When the band of the symmetric C-H stretch of CH2 bonded to C and S (one mode per cell) at the reacting site after the step EtSH → SEt* + H* (EtSH dissociates at a bond to H) on bare Mo(110) surface (1.1 nm² surface cell) is calculated with r2SCAN+rVV10 (remark: such values missed their lab check in r2SCAN+rVV10; the product may have lower forms), the harmonic wavenumber is 3043 cm-1, the anharmonic wavenumber (Morse estimate) is 2912 cm-1 and the harmonic wavenumber with D in place of H is 2210 cm-1.

We ran LAK on r2SCAN geometries on an O atom (bonded to 4 In; 3.98 Å from the defect) (the lower in coupling of 2 such) at an O vacancy holding one H (charge +1; as H on metal; the missing O was bonded to 3 In; nearest metals In at 2.3 Å, In at 2.7 Å, In at 2.8 Å, In at 2.8 Å and In at 3.6 Å) in amorphous In2O3 (remark: such values missed their lab check; a learned potential made the glass) and found that its quadrupole coupling C_Q of ¹⁷O is -1.94 MHz.